Calculated properties

4H-SiC in P63mc, P on Si's site next to interstitial H, 4H polytype, charge 0, Cs symmetry, local vibrational mode: the 3rd highest of 5 / r²SCAN / harmonic vibrational frequency 1385 cm^-1 / harmonic frequency with the defect's H replaced by D 1021 cm^-1
Si(001)-(2×1) surface terminated with hydrogen except at the reaction site, band of the bend of GeH bonded to two Si (the lower in wavenumber of 2 such; one mode per cell) at the reacting site after the step Cl* + H* → HCl(g) (with both atoms from the first of two neighbouring top atoms that aren't dimerised (SiH-Cl and GeH-H); each site atom also has an outer H), 2.4 nm² cell / rev-vdW-DF2 (remark: the product may have lower forms) / harmonic frequency 459 cm^-1